First-principles data

r2SCAN run on Pr2MgGe2 (P4/mbm) finished: energy of the cheapest swap of two unlike atoms = 2.29 eV
r2SCAN run on orthorhombic MoCo2B4 (Immm), elements: metals finished: energy of the cheapest swap of two unlike atoms = 2.55 eV
r2SCAN run on orthorhombic Mn3B (Cmcm) finished: energy of the cheapest swap of two unlike atoms = 3.00 eV
r2SCAN run on hexagonal Li2CdSi (P63/mmc) finished: energy of the cheapest swap of two unlike atoms = 0.57 eV
r2SCAN run on tetragonal Hf2Pt3Zn (P4mm) finished: energy of the cheapest swap of two unlike atoms = -0.48 eV
r²SCAN+rVV10 run on La4AgTe3 (P2/c) finished: energy of the cheapest swap of two unlike atoms = 0.04 eV
r2SCAN run on tetragonal CuZn2GaS4 (I-42m) finished: energy of the cheapest swap of two unlike atoms = 0.30 eV
r2SCAN run on ZnHf6N3 (P21/m) finished: energy of the cheapest swap of two unlike atoms = 3.40 eV
r2SCAN run on orthorhombic ScAl2 (Cmmm), elements: metals finished: energy of the cheapest swap of two unlike atoms = 1.61 eV
r2SCAN run on orthorhombic HfMnSi2 (Pbam) finished: energy of the cheapest swap of two unlike atoms = 2.26 eV
r2SCAN run on tetragonal Ag2MnGeTe4 (I-4), elements: metals finished: energy of the cheapest swap of two unlike atoms = 0.22 eV
r2SCAN run on chalcopyrite magnesium germanium phosphide finished: energy of the cheapest swap of two unlike atoms = 1.52 eV
r2SCAN run on hexagonal ErPtIn (P-62m) finished: energy of the cheapest swap of two unlike atoms = 1.64 eV
r2SCAN run on tetragonal Ga2GeSe (I-42d), elements: metals finished: energy of the cheapest swap of two unlike atoms = 1.16 eV
r2SCAN run on monoclinic La6Au2C (P21/c) (remark: another defect is cheaper) finished: energy of the cheapest swap of two unlike atoms = 2.78 eV
r2SCAN run on Cr23C6-type Fe23B6 (Fm-3m) finished: energy of the cheapest swap of two unlike atoms = 1.97 eV
r2SCAN run on cubic magnesium stannide, elements: metals finished: energy of the cheapest swap of two unlike atoms = 3.30 eV
r2SCAN run on cubic FeZn6 (Fm-3m) finished: energy of the cheapest swap of two unlike atoms = 1.19 eV
r²SCAN+rVV10 run on tetragonal Zr2Ni2GaSb (I-42d) finished: energy of the cheapest swap of two unlike atoms = 0.15 eV
r2SCAN run on tetragonal MnZn8 (I4/mmm) finished: energy of the cheapest swap of two unlike atoms = 0.02 eV
r2SCAN run on cubic Y2ZnSe4 (Fd-3m) finished: energy of the cheapest swap of two unlike atoms = 1.44 eV
r²SCAN+rVV10 run on orthorhombic AgZnInSe3 (C2221), elements: metals finished: energy of the cheapest swap of two unlike atoms = 0.14 eV
r2SCAN run on orthorhombic Ca3NiCu2 (Pnma) finished: energy of the cheapest swap of two unlike atoms = 0.16 eV
r²SCAN+rVV10 run on orthorhombic Cu2CdSiTe2Se2 (Fmm2) finished: energy of the cheapest swap of two unlike atoms = 0.34 eV
r2SCAN run on rhombohedral Ge3Te4 (R-3m) finished: energy of the cheapest swap of two unlike atoms = 0.72 eV
r2SCAN run on monoclinic ordered CuGaTe1.5S0.5 (C2) finished: energy of the cheapest swap of two unlike atoms = 0.84 eV
r²SCAN+rVV10 run on tetragonal Ag2MgSnTe4 (I-4), elements: metals finished: energy of the cheapest swap of two unlike atoms = 0.18 eV
r2SCAN run on hexagonal Sc3Sn (P63/mmc) finished: energy of the cheapest swap of two unlike atoms = 2.12 eV
r2SCAN run on CaNiAs (I41md) (remark: another defect is cheaper) finished: energy of the cheapest swap of two unlike atoms = 2.37 eV
r2SCAN run on tetragonal La2Cu2In (P4/mbm) finished: energy of the cheapest swap of two unlike atoms = 1.37 eV
r2SCAN run on antiperovskite Fe3RhN finished: energy of the cheapest swap of two unlike atoms = 0.99 eV
r2SCAN run on orthorhombic ZrTi2N (Cmmm) finished: energy of the cheapest swap of two unlike atoms = 0.66 eV